[transition-state theory on HSE06-D3(BJ)//r2SCAN+rVV10] amorphous SiO₂ surface bearing 4.1 OH groups per nm², tricarbonyl(2,3-dimethylbutadiene)ruthenium adsorbed on a full inhibitor layer of bis(dimethylamino)dimethylsilane (bound by SiMe2(NMe2)2 + H* → SiC4H12N* + C2H7N; 2.1 per nm²), less one molecule per cell,, 1.45 nm² cell (remark: not checked against measurements; one patch of a glass that a learned potential made; the reference layer relaxed to a lower form; the slab has a lower form; with estimated vibrations): log10 of the molecular desorption rate constant in s⁻¹ at 150 °C = 11.3, log10 of the molecular desorption rate constant in s⁻¹ at 250 °C = 12.7